DFT results

compound & system & theory & remark & result \\
\hline
amorphous HfO₂ with 6.7×10¹⁴ OH/cm² & reaction O-H* + HfCp2Cl2 → O-Hf(C5H5)2Cl* + HCl (HfCp2Cl2 = dichlorobis(cyclopentadienyl)hafnium) at a full inhibitor layer of acetylacetone (enol) (bound by Hacac + OH* → C5H7O2* + H2O; 3.3 per nm²), 1.19 nm² cell, gas at 10 Pa & transition-state theory on r2SCAN+rVV10 & not checked against measurements; from a constrained structure, not a true saddle; one patch of a glass that a learned potential made; with estimated vibrations & log10 of the prefactor of the reaction from the adsorbed state in s⁻¹ (250 °C) 13.4; log10 of the rate constant of the reaction from the adsorbed state in s⁻¹ (250 °C) -19.9 \\
clean (111) facet of Cu & reaction Ru(EtCp)2 → C14H17Ru* + H* (by C-H scission; Ru(EtCp)2 = bis(ethylcyclopentadienyl)ruthenium) at a full inhibitor layer of CF3COOH (bound by CF3COOH → C2O2F3* + ½ H2; 6.1 per nm²), less one molecule per cell,, 1.48 nm² cell, gas at 10 Pa & transition-state theory on r2SCAN+rVV10 & not checked against measurements; with estimated vibrations & log10 of the reverse rate constant in s⁻¹ (250 °C) 11.9; log10 of the reaction probability per collision (250 °C) -7.9 \\
alpha-cristobalite SiO₂ (101) surface bearing 4.9 F per square nanometre & ligand transfer F* + Hacac → acac* + HF, which hands acac to a top Si atom (originally bonded to 3 O and 1 F), 1.63 nm² cell & transition-state theory on HSE06-D3(BJ)//r2SCAN+rVV10 & r2SCAN+rVV10 missed its lab check on barriers; the products lie above the transition state & log10 of the rate of crossing the barrier in s⁻¹ (from the gas at 1 Torr, per free site, 150 °C) -9.3; log10 of the rate of crossing the barrier in s⁻¹ (from the gas at 1 Torr, per free site, 250 °C) -7.5; log10 of the rate of crossing the barrier in s⁻¹ (from the gas at 1 Torr, per free site, 350 °C) -6.4; log10 of the rate constant of crossing the barrier in s⁻¹ (from the adsorbed state, 150 °C) -2.4; log10 of the rate constant of crossing the barrier in s⁻¹ (from the adsorbed state, 250 °C) 0.3; log10 of the rate constant of crossing the barrier in s⁻¹ (from the adsorbed state, 350 °C) 2.2 \\
Pt in place of one Si atom 0.4 Å below the Si-terminated ZrSi2(021) surface & axes c < a < b, Pt relaxes off the site & rev-vdW-DF2 & - & height of Pt above the clean surface's top atoms -2.18 Å; displacement of Pt from the lattice site 1.77 Å; distance from Pt to the nearest Si 2.31 Å; Bader charge of Pt -2.18 e; largest displacement of a host atom 0.36 Å \\